At the HSEsol level, ordered Cd0.5Hg0.5S0.5Se0.5 [R3m] (ε_[0001] = +1.6%, uniaxial) shows a theoretical smallest direct gap of 0.639 eV.